{"formula": "CoAg", "sg": "P-6m2", "case": "(11-20) surface, 8.0 Å film", "xc": "DFT-LDA", "remark": "doubtful: it includes the strain energy of another functional's geometry", "E_surf [J m⁻²]": 1.58}
{"formula": "Li5Cl3Br2", "sg": "R-3m", "case": "(11-20) surface, 3.6 Å film", "xc": "GGA-PBE", "remark": "doubtful: it includes the strain energy of another functional's geometry", "E_surf [J m⁻²]": 0.21}
{"formula": "chalcopyrite MgSiN2 (110) surface", "case": "film thickness 14.7 Å", "xc": "MACE-MPA-0 (machine-learned potential)", "E_surf [J m⁻²]": 2.26}
{"formula": "monoclinic WGeSn (100) surface", "sg": "C2/m", "case": "film thickness 17.3 Å", "xc": "GGA-PBEsol", "E_surf [J m⁻²]": 1.30}
{"formula": "trigonal ScCu2AlO4 (11-20) surface", "sg": "P-3m1", "case": "film thickness 7.5 Å", "xc": "AM05", "remark": "doubtful: it includes the strain energy of another functional's geometry", "E_surf [J m⁻²]": 1.15}
{"formula": "alpha-AlH3 (11-20) surface", "case": "film thickness 6.7 Å", "xc": "PBE+D3", "remark": "doubtful: it includes the strain energy of another functional's geometry", "E_surf [J m⁻²]": 0.74}
{"formula": "orthorhombic Li2PdO2 (010) surface", "sg": "Immm", "case": "film thickness 3.8 Å", "xc": "GGA-PBEsol", "E_surf [J m⁻²]": 0.69}
{"formula": "trigonal Mg2ZnO3 (10-10) surface", "sg": "P-3m1", "case": "film thickness 7.7 Å", "xc": "DFT-LDA", "E_surf [J m⁻²]": 2.97}
{"formula": "Ta2C", "sg": "Pbcn", "case": "(001) surface, 10.7 Å film", "xc": "GGA-PBEsol", "E_surf [J m⁻²]": 3.89}
{"formula": "cubic Be3Mn (111) surface", "sg": "Pm-3m", "case": "film thickness 9.3 Å", "xc": "r²SCAN", "remark": "doubtful: it includes the strain energy of another functional's geometry", "E_surf [J m⁻²]": 2.81}
{"formula": "trigonal CdZnSSe (11-20) surface", "sg": "P3m1", "case": "film thickness 4.1 Å", "xc": "PET-OMAD-S (machine-learned potential)", "E_surf [J m⁻²]": 0.32}
{"formula": "B2 IrAl", "sg": "Pm-3m", "case": "(110) surface, 8.5 Å film", "xc": "r²SCAN", "remark": "doubtful: it includes the strain energy of another functional's geometry", "E_surf [J m⁻²]": 2.12}
{"formula": "orthorhombic BiSbSe3 (100) surface", "sg": "Pnma", "case": "film thickness 11.6 Å", "xc": "r²SCAN", "remark": "doubtful: it includes the strain energy of another functional's geometry", "E_surf [J m⁻²]": 0.09}
{"formula": "PdAuSn8", "sg": "C222", "case": "(010) surface, 5.8 Å film", "xc": "GGA-PBEsol", "E_surf [J m⁻²]": 0.39}
{"formula": "Cu3Au-type Pt3Zn (111) surface", "case": "film thickness 11.2 Å", "xc": "GGA-PBEsol", "E_surf [J m⁻²]": 1.71}
{"formula": "tetragonal In2GaAs3 (100) surface", "sg": "I-4m2", "case": "film thickness 6.2 Å", "xc": "PBEsol+D3", "remark": "doubtful: it includes the strain energy of another functional's geometry", "E_surf [J m⁻²]": 0.79}
{"formula": "Ga-I (010) surface", "case": "film thickness 7.6 Å", "xc": "PET-OMat-S (machine-learned potential)", "E_surf [J m⁻²]": 0.67, "expt.": "Ga (Cmce): mean surface energy 0.77 J/m² (293 K)"}
{"formula": "cuprite (Cu2O)", "case": "(111) facet, film thickness 4.9 Å", "xc": "PBE+U", "E_surf [J m⁻²]": 0.83}
{"formula": "monoclinic Ga3Al2As2Sb3 (010) surface", "sg": "Cm", "case": "film thickness 8.4 Å", "xc": "GGA-PBEsol", "E_surf [J m⁻²]": 0.62}
{"formula": "AuCuSn2", "sg": "P-3m1", "case": "(10-10) surface, 7.3 Å film", "xc": "MACE-MPA-0 (machine-learned potential)", "E_surf [J m⁻²]": 0.54}
{"formula": "trigonal PbSi5C6 (10-10) surface", "sg": "P31m", "case": "film thickness 9.6 Å", "xc": "GGA-PBEsol", "remark": "doubtful: it includes the strain energy of another functional's geometry", "E_surf [J m⁻²]": 2.54}
{"formula": "hexagonal AgCu2Sn (11-20) surface", "sg": "P-6m2", "case": "film thickness 4.1 Å", "xc": "DFT-LDA", "E_surf [J m⁻²]": 1.07}
{"formula": "rhombohedral InAl4P5 (11-20) surface", "sg": "R3m", "case": "film thickness 7.8 Å", "xc": "GGA-PBE", "remark": "doubtful: it includes the strain energy of another functional's geometry", "E_surf [J m⁻²]": 0.78}
{"formula": "PbFCl-type SrFCl (100) surface", "case": "film thickness 8.3 Å", "xc": "MACE-MPA-0 (machine-learned potential)", "E_surf [J m⁻²]": 0.39}
{"formula": "trigonal CoCu3Sn4 (10-10) surface", "sg": "P-3m1", "case": "film thickness 7.0 Å", "xc": "SevenNet-l3i5 (machine-learned potential)", "E_surf [J m⁻²]": 0.71}
{"formula": "tetragonal Sr2HfZrO6 (100) surface", "sg": "I4/m", "case": "film thickness 11.5 Å", "xc": "r²SCAN", "remark": "doubtful: it includes the strain energy of another functional's geometry", "E_surf [J m⁻²]": 1.33}
{"formula": "Mg2Si", "sg": "Fm-3m", "case": "(111) surface, 11.0 Å film", "xc": "RPBE", "remark": "doubtful: it includes the strain energy of another functional's geometry", "E_surf [J m⁻²]": 0.54}
{"formula": "orthorhombic CoNiSi2 (010) surface", "sg": "Pmn21", "case": "film thickness 15.6 Å", "xc": "PET-OMat-S (machine-learned potential)", "E_surf [J m⁻²]": 2.35}
{"formula": "ZrPtSi", "sg": "F-43m", "case": "(110) surface, 8.6 Å film", "xc": "GGA-PBE", "remark": "doubtful: it includes the strain energy of another functional's geometry", "E_surf [J m⁻²]": 1.96}
{"formula": "trigonal Pb2SnS2Se (11-20) surface", "sg": "P3m1", "case": "film thickness 6.4 Å", "xc": "r²SCAN", "remark": "doubtful: it includes the strain energy of another functional's geometry", "E_surf [J m⁻²]": 0.45}
{"formula": "trigonal Cd2PI (11-20) surface", "sg": "P3m1", "case": "film thickness 4.3 Å", "xc": "PET-OMAD-S+D3(BJ) (machine-learned potential)", "E_surf [J m⁻²]": 0.42}
{"formula": "orthorhombic Ta3B4 (010) surface", "sg": "Immm", "case": "film thickness 4.9 Å", "xc": "GGA-PBEsol", "E_surf [J m⁻²]": 4.10}